PbPtSe [P3121] was studied in PBE with spin-orbit coupling, where its mean PBE spin splitting at E_F equals 109 meV.

Within PBE with spin-orbit coupling, Li2MgIrGe [R3m] is found to have a mean PBE spin splitting at E_F of 216 meV.

Within PBE with spin-orbit coupling, PaRh6As4 [P-6m2] is found to have a mean PBE spin splitting at E_F of 30 meV.